Calculated properties

compound & space group & case & functional & result \\
\hline
SrCa$_{2}$MoN$_{4}$ & Pmn2$_{1}$ & pressure: 8 GPa & HSE06 & density 4.664 g/cm³; mean distance to the nearest neighbour 2.053 Å; shortest distance from Sr to its first shell of neighbours 2.513 Å; longest distance from Sr to its first shell of neighbours 2.763 Å; change in volume -18.43 % \\
SrMg$_{2}$Cd$_{6}$ & Immm & - & r2SCAN & density 6.186 g/cm³; mean distance to the nearest neighbour 2.957 Å; lattice constant a 3.516 Å; lattice constant b 8.450 Å; lattice constant c 14.65 Å; mean distance from the Cd site to its first shell of neighbours 3.036 Å \\
CaPtP6 & C2/m & - & r2SCAN & density 4.195 g/cm³; mean distance to the nearest neighbour 2.338 Å; lattice constant a 8.279 Å; lattice constant b 7.784 Å; lattice constant c 6.134 Å; β of the conventional cell 122.5 ° \\
ZrAgAl & Imma & - & PBEsol & density 7.038 g/cm³; mean distance to the nearest neighbour 2.790 Å; lattice constant a 5.331 Å; lattice constant b 5.371 Å; lattice constant c 7.450 Å; mean distance from the Ag site to its 6 nearest neighbours 2.659 Å \\
LaAu2ZnIn & P4/nmm & - & r2SCAN & density 10.45 g/cm³; mean distance to the nearest neighbour 2.789 Å; lattice constant a 4.785 Å; lattice constant c 9.902 Å; mean distance from the In site to its 5 nearest neighbours 2.745 Å \\
CoNi5Al & I4mm & - & PBEsol & density 8.359 g/cm³; mean distance to the nearest neighbour 2.442 Å; lattice constant a 2.531 Å; lattice constant c 23.52 Å; mean distance from the Ni site to its 12 nearest neighbours 2.480 Å \\
WTiS$_{4}$ & Cm & - & r²SCAN+D3(BJ) & density 5.426 g/cm³; mean distance to the nearest neighbour 2.402 Å; lattice constant a 12.24 Å; lattice constant b 3.218 Å; lattice constant c 5.671 Å; β of the conventional cell 99.44 ° \\
MgCd$_{4}$Zn$_{3}$Se$_{8}$ & P3m1 & - & HSE06 & density 5.113 g/cm³; mean distance to the nearest neighbour 2.545 Å; lattice constant a 4.203 Å; lattice constant c 27.64 Å; mean distance from the Se site to its 4 nearest neighbours 2.581 Å \\